Calculations on stannite CdCu2GeSe4 with rSCAN (remark: doubtful: it includes the strain energy of another functional's geometry) yield a formation energy of -0.42 eV/atom.
With MVS, we obtain for Cr3Fe (space group Cmcm, orthorhombic) ((001) biaxial strain, ε∥ = -2.4%, ε⊥ = 0) (remark: doubtful) a spin polarisation near the Fermi level of 41.34 % and a largest spin moment on one atom of 2.276 μB.
Calculations on ordered Mg0.125Zn0.875Te (space group I-42m, tetragonal) with r2SCAN meta-GGA yield a hole mass (harmonic mean over directions) of 0.251 m_e.
Calculations on Ti3Si4C7 (space group R3m) with SevenNet-0 (machine-learned potential) (remark: without LO-TO splitting) yield a highest zone-center phonon frequency of 828 cm-1.
Calculations on AuCu3-type Tl3U with DFT (PBEsol) yield a net magnetic moment of 0.00 μB/atom.
Calculations on Pb2SnTe4Zn (space group R3m, rhombohedral) with DFT (PBEsol) yield a density of 7.681 g/cm³, a mean distance to the nearest neighbour of 3.055 Å, a lattice constant a of 4.380 Å, a lattice constant c of 43.29 Å and a mean distance from the Zn site to its 6 nearest neighbours of 2.926 Å.
With DFT (PBEsol), we obtain for Ge7Se6Te (space group C2/m) (at 1.5 GPa) a volume of 21.6 Å³/atom.
With DFT (PBEsol), we obtain for tetragonal BCr2 (uniaxial strain ∥ [001]: +2%) a reflectance at 589 nm of 59.59 %, a refractive index at 589 nm of 3.693, a refractive index at 193 nm of 1.268 and an extinction coefficient at 193 nm of 2.370.
With r²SCAN+rVV10, we obtain for In2O6Sr3 (space group I4/mmm, tetragonal) (remark: doubtful: it includes the strain energy of another functional's geometry) a formation energy of -2.51 eV/atom.
With DFT (PBEsol), we obtain for BCeIr3 (space group Pm-3m, cubic) ((001) in-plane biaxial strain of -0.8%) a volume of 14.9 Å³/atom.
Calculations on Co2Ni2Cu3 (space group Imm2) (at 8 GPa) with DFT (PBEsol) yield a volume of 10.4 Å³/atom.
Calculations on AuS2I (space group C2221) with r²SCAN+D3(BJ) yield a mean electron effective mass of 0.44 m_e.
Calculations on VCrAs2 (space group Pmc21) with DFT (PBEsol) yield a formation energy of -0.38 eV/atom.
Calculations on Br4Cs2F2Pb (space group C2/m, monoclinic) with HSE06 hybrid DFT yield a calculated band gap of 2.39 eV.
Calculations on IrO6Ru2 (space group P-3m1, trigonal) ((0001) in-plane biaxial strain of +1.6%) with AM05 yield a density of states within about 0.2 eV of the Fermi level of 0.339 states/eV per atom.
Calculations on FePt5Zn4 (space group P4/mmm, tetragonal) with HSE06 hybrid DFT yield a net magnetic moment of 0.40 μB/atom.
With MS-B86bl, we obtain for NaRuFeP2 (space group I-4m2) a volume of 14.6 Å³/atom.
Calculations on WCu3Ni4 (space group I4/mmm) with EAM (force field) yield a lowest optical phonon at the zone centre (negative if imaginary) of 131.8 cm⁻¹.
Calculations on Ca4Ir2N4PdPt (space group Fmmm, orthorhombic) with BLYP yield a density of states within about 0.4 eV of the Fermi level of 0.368 states/eV per atom.
With r2SCAN meta-GGA, we obtain for FePtRh (space group I4mm, tetragonal) (remark: not the ground state) a calculated band gap of 0.00 eV.
With DFT-LDA, we obtain for MoReSe6Ti (space group P3m1, trigonal) a density of states within about 0.2 eV of the Fermi level of 0.492 states/eV per atom and a largest spin moment on one atom of 0.000 μB.
With r2SCAN meta-GGA, we obtain for Cd3S2Te (space group Cm, monoclinic) ((001) biaxial strain, ε∥ = +4.5%, ε⊥ = 0) a hole mass (harmonic mean over directions) of 0.313 m_e, an energy relative to the unstrained cell of 36.73 meV/atom and a mean in-plane stress, positive in tension of 4.394 GPa.
Calculations on CoPt4 (space group I4/mmm, tetragonal) ((001) in-plane biaxial strain of +1.6%) with DFT-LDA (remark: doubtful) yield an energy relative to the unstrained cell of 7.504 meV/atom.
Calculations on Al2MnV (space group P4/mmm, tetragonal) with DFT-LDA (remark: doubtful) yield a mean Fermi velocity of 3.086 10⁵ m/s.
With PBEsol+SOC, we obtain for Hf4Fe3Co (space group Pmmm) a density of states within about 0.2 eV of the Fermi level of 0.625 states/eV per atom, a largest spin moment on one atom of 0.574 μB and a largest orbital moment on one atom, in size of 0.039 μB.
Calculations on MnHfSb2 (space group P-3m1) with r²SCAN+SOC yield a net magnetic moment of 1.06 μB/atom.
With r2SCAN meta-GGA, we obtain for RuSi2 (space group Fm-3m, cubic) a density of 5.834 g/cm³, a mean distance to the nearest neighbour of 2.441 Å, a lattice constant a of 5.636 Å and a mean distance from the Ru site to its 8 nearest neighbours of 2.441 Å.
With r2SCAN meta-GGA, we obtain for Pd3Sn7 (space group Im-3m) a volume of 22.7 Å³/atom.
Calculations on BaZrN2 (space group R-3m) with PET-OMAD-S (machine-learned potential) (remark: without LO-TO splitting) yield a highest zone-center phonon frequency of 559 cm-1.
With DFT-LDA, we obtain for Si2Sn3Y2 (space group C2/m, monoclinic) a calculated band gap of 0.00 eV.
With HSE06 hybrid DFT, we obtain for Ni4O8Zn (space group R-3m, rhombohedral) a largest spin moment on one atom of 1.705 μB.
With WC, we obtain for Ag2Au5Mg (space group I4/mmm, tetragonal) a density of states within about 0.2 eV of the Fermi level of 0.284 states/eV per atom.